| formula | functional | minimum energy change for swapping with a second-layer atom [eV] | Ead of CO [eV] | ν(M–CO) of atop CO [1/cm] | ν(C–O) of atop CO [1/cm] |
|---|---|---|---|---|---|
| Pd₃Sn/Pd(111) under −2% strain at 285 °C | PBE | 0.08 | -1.62 | 432 | 2060 |